1. initially bare α-Al2O3(0001), after replacing 2.9 O per nm² by 2 F each, 1.37 nm² cell: r2SCAN+rVV10 (remark: from a provisional projection) mean ICOHP in the starting surface of the aluminum–oxygen back bonds that remain intact, surface Al subsequently bonded to 1 added F -5.41 eV, mean ICOHP of the intact Al–O back bonds after modification, for surface Al bonded to 1 added F -5.23 eV
2. Cl-substituted a-InGaZnO4 (initially bare, 6.0 O nm⁻² replaced, 2 Cl for each), 1.16 nm² cell: r2SCAN+rVV10 (remark: a rebuilt layer, which a real surface needn't reach; from a provisional projection; one patch of a glass that a learned potential made) average ICOHP of the intact Ga–O back bonds before surface modification (lifted surface Ga bonded to 3 added Cl) -4.63 eV, mean post-modification ICOHP of the unbroken back bonds to oxygen for a lifted surface gallium atom bonded to 3 of the added chlorine atoms -4.89 eV
3. m-HfO2(001) with 7.6 bridging OH nm⁻², after F substitution of 1.9 OH nm⁻², 1.05 nm² cell: r2SCAN+rVV10 (remark: from a provisional projection) mean ICOHP in the starting surface of the hafnium–oxygen back bonds that remain intact, surface Hf subsequently bonded to 1 added F -4.76 eV, mean ICOHP of the intact Hf–O back bonds after modification, for surface Hf bonded to 1 added F -4.83 eV
4. initially clean, siloxane-terminated α-quartz SiO2(0001) surface after adsorption of 3.5 HF molecules per nm², 1.44 nm² cell: r2SCAN+rVV10 (remark: a rebuilt layer, which a real surface needn't reach; from a provisional projection) mean ICOHP in the starting surface of the silicon–oxygen back bonds that remain intact, surface Si subsequently bonded to 1 added F -9.16 eV, mean ICOHP of the intact Si–O back bonds after modification, for surface Si bonded to 1 added F -9.26 eV